{"formula": "InGaZnO4 (amorphous, quench rate = 3 K/ps)", "case": "O atom (neighbours Ga at 1.87 Å (which has 4 O), Zn at 1.97 Å (4 O), Zn at 2.00 Å (4 O), In at 2.20 Å (6 O)), melt-quench model no. 7, without defects", "xc": "HSE06 ΔSCF on r2SCAN geometries", "remark": "not checked against measurements; a learned potential made the glass", "E_B(O 1s) − ⟨E_B(O 1s, defect-free film)⟩ [eV]": 0.32}
{"formula": "Ga2O3 with an amorphous structure", "case": "O atom (of a hydroxyl; neighbours Ga at 1.78 Å (which has 4 O); H at 0.978 Å; 0.98 Å from the defect) at interstitial H (charge -1; as a hydroxyl; nearest metals Ga at 2.4 Å, Ga at 2.7 Å, Ga at 2.8 Å, Ga at 2.9 Å and Ga at 3.1 Å)", "xc": "HSE06 ΔSCF on r2SCAN geometries", "remark": "a learned potential made the glass; metals trap two of the electrons, and in HSE06 such forms are almost never as stable as charge +1; without the cell's charged background, about 0.2 eV higher per unit of positive charge", "E_B(O 1s) − ⟨E_B(O 1s, defect-free film)⟩ [eV]": -0.19}